Pr2Fe2O3Se2 (I4/mmm) (+1.5% biaxial strain in the (001) plane) was studied in PBEsol, where its strain along the (001) plane normal equals -1.760 %. Within HSEsol, SnC (P63/mmc) is found to have a theoretical band gap of 0.53 eV.